According to r²SCAN+rVV10 on rescaled rev-vdW-DF2 geometries, nitrogen incorporated at one Si lattice site 5.1 Å beneath the PtSi(011) surface (Si-terminated) (axes b < a < c, N relaxes off the site) (remark: the same calculation in rev-vdW-DF2 missed its lab check on pure metals; a whole plane shifted sideways, so it may depend on the slab's size) has a substitution energy (N taken from gaseous NH3 minus 3/2 H2, Si returned to solid Si) of 3.47 eV. According to BEEF-vdW on rescaled rev-vdW-DF2 geometries, Ta in place of one Si atom 3.0 Å below the Co/Si-terminated CoSi(100) surface (remark: the same calculation in rev-vdW-DF2 missed its lab check on pure metals; the clean slab may be magnetic) has a substitution energy (Ta taken from solid Ta, Si returned to solid Si) of 1.23 eV.